YScInN₃ in P3m1, +1.5% [112̄0]/[11̄00] shear strain by DFT (PBE) (remark: doubtful) => electron effective mass 0.47 m₀
GeBi₃SbTe₇ in P3m1, under uniaxial strain of -1.2% in the [112̄0] direction by DFT (LDA) (remark: doubtful: the gap is so narrow that the bands may be inverted) => electron effective mass 0.10 m₀
Sc₂Ge₂Se₅, nanosheet, under an in-plane biaxial strain of +2% by DFT (PBE) => electron effective mass 0.17 m₀
ordered InCl₀.₅Br₀.₅, nanosheet, under an in-plane biaxial strain of +1% by GLLB-SC => electron effective mass 0.37 m₀